Calculated properties

r2SCAN meta-GGA gives La4PtNi2Pd in Pmm2, orthorhombic a polycrystalline transverse sound velocity of 1.397 km/s and a Debye characteristic temperature from elastic data of 162.6 K.
DFT (PBEsol) predicts that a neutral vacancy on the B sublattice (V_B) (site 2 of 2) in GaB4P5 in Imm2, orthorhombic (30-atom cell, from the pure elements) has an E_f of 3.46 eV.
r2SCAN meta-GGA predicts that Ca2AgO6At in R3 has a theoretical widest DOS gap near the Fermi level EF of 2.881 eV and a theoretical HOMO-LUMO gap of 0.000 eV.
HSE03 gives a (100)-oriented surface of TlIn4I5 in Immm, orthorhombic (7.2 Å film) a theoretical bandgap energy of 1.61 eV.
rVV10 predicts that substitutional Mg on the Ag site (Mg_Ag) in AgNCO in P21/m, monoclinic (1 in 8) (remark: doubtful: it relaxed to a cell whose proportions differ from the given one's by over 8%) has a theoretical widest DOS gap near the Fermi level EF of 1.607 eV and a theoretical HOMO-LUMO gap of 0.000 eV.
DFT (PBEsol) gives Sc3Zn2Ga in P4/mmm, tetragonal a density of states within about 0.4 eV of the Fermi energy of 0.728 states/eV per atom.
HSE06 hybrid DFT predicts that La3CdAlS7 in P63, hexagonal has a theoretical widest DOS gap near the Fermi level EF of 3.327 eV and a theoretical HOMO-LUMO gap of 3.327 eV.
OFR2 gives a neutral vacancy on the Zr sublattice (V_Zr) in Hf3Zr3CoSb2 in P-62m, hexagonal (27-atom cell, from the pure elements) (remark: doubtful: it includes the strain energy of another functional's geometry) an E_f of 2.96 eV.